{"compound": "ordered Cs₀.₅Rb₀.₅CdP", "space_group": "P-3m1, no. 164", "method": "r2SCAN", "lowest optical phonon at the zone centre (negative if imaginary) [cm⁻¹]": 44.94, "mean lattice thermal conductivity at 300 K [W/(m K)]": 1.744, "lattice thermal conductivity across the c axis at 300 K [W/(m K)]": 2.224, "lattice thermal conductivity along the c axis at 300 K [W/(m K)]": 0.786, "mean lattice thermal conductivity at 300 K with a single isotope of each element [W/(m K)]": 1.763}